Computed values

According to r2SCAN, the (20-1) surface of Ca5Mg4N6 (space group C2/m) has a surface energy of 0.99 J/m².

At the r2SCAN+rVV10 level, the (0001) surface of rhombohedral Li8Zn2As2Se3 (space group R-3m) shows a surface energy of 0.43 J/m².

According to r2SCAN, the (010) surface of MoAlSi (space group Fdd2) has a surface energy of 2.17 J/m².

At the r2SCAN level, the (010) surface of orthorhombic Y2AlSi2 (space group Immm) shows a surface energy of 1.19 J/m².

At the r2SCAN+rVV10 level, the (110) surface of InAlTe2 (space group I4/mcm) shows a surface energy of 0.27 J/m².

According to r2SCAN, the (01-15) surface of rhombohedral Hf3CN (space group R3m) has a surface energy of 1.82 J/m².

At the r2SCAN level, the (101) surface of orthorhombic YPtGe (space group Pnma) shows a surface energy of 1.18 J/m².

According to r2SCAN, the (01-18) surface of LiAg2GaAl2O6 (space group R-3m) (remark: may be polar) has a surface energy of 1.86 J/m².